{"formula": "BAs", "sg": "#216", "case": "in biaxial tension in (111), equal strains in the plane, free along its normal", "xc": "DFT-r2SCAN", "biaxial modulus in the linear elastic regime [GPa]": 377}